First-principles data

a collision-limit estimate on ωB97M(2)//PBE0-D3(BJ) predicts that the gas-phase reaction W(CO)5(NMe3) → W(CO)4(NMe3) + CO (remark: not checked against measurements) has a log10 of an upper bound on the high-pressure rate constant in s⁻¹ at 200 °C of -0.7, a log10 of an upper bound on the high-pressure rate constant in s⁻¹ at 300 °C of 2.6 and a log10 of an upper bound on the high-pressure rate constant in s⁻¹ at 400 °C of 4.9.
GGA-PBEsol predicts that HfO2 (orthorhombic, Pca21, polar) with 3.12% of the anions replaced by Se (unstrained Hf32O62Se2 supercell) (remark: not checked against measurements) has an a of 5.266 Å, a b-axis length of 5.065 Å and a lattice parameter c of 5.065 Å.